DFT results

compound  space group  functional  ΔE_f [eV per atom]
Ni9Au2O13  Cm, no. 8  r2SCAN meta-GGA  -0.95
Ba2PdO3  Immm  r2SCAN meta-GGA  -2.20
Mg2Sc2O5  Pbam, no. 55  r2SCAN meta-GGA  -3.40
monoclinic TaTe2  C2/m, no. 12  r2SCAN+rVV10  -0.43
ZnB6N6  P-62m, no. 189  r2SCAN meta-GGA  -1.19
PtSbAs  Pnma, no. 62  r2SCAN meta-GGA  -0.41
Hf4TlInPbB2N  R3m, no. 160  r2SCAN meta-GGA  -0.75
Sr2SnGe3(PO4)6  Cc, no. 9  r2SCANh  -2.41
Cu2Sc5Te8  R-3m, no. 166  rev-vdW-DF2  -0.94
GaGe2As  I-42d, no. 122  r2SCAN+rVV10  -0.05
Sr5Ge3  I4/mcm, no. 140  r2SCAN meta-GGA  -0.66
Y2NiRhBi2  P-4m2, no. 115  r2SCAN meta-GGA  -0.80
Cs6ZnAs2Se  R-3m, no. 166  r2SCAN+rVV10  -0.80
V2Mo4N7  P63/mcm  r2SCAN meta-GGA  -0.71
KW6Te8  R-3, no. 148  r2SCAN meta-GGA  -0.17
Mg5Hf3N2  P-3m1, no. 164  r2SCAN meta-GGA  -0.75